According to MACE-MPA-0 (machine-learned potential), C8CrTa4WZr2 (space group P-1, No. 2) has a vt (polycrystal) of 4.060 km/s and a Debye temperature from elastic constants of 599.4 K. According to HSE06 hybrid DFT, Pd2AgAuZn (space group Cmcm) has a vt (polycrystal) of 1.907 km/s and a Debye temperature from elastic constants of 255.0 K. According to SevenNet-l3i5 (machine-learned potential), NiPdZn10 (space group Imm2, No. 44) has a vt (polycrystal) of 1.494 km/s and a Debye temperature from elastic constants of 208.2 K. According to r2SCAN meta-GGA, AgPt5Rh3 (space group Fmm2, No. 42) has a vt (polycrystal) of 2.218 km/s and a Debye temperature from elastic constants of 301.2 K.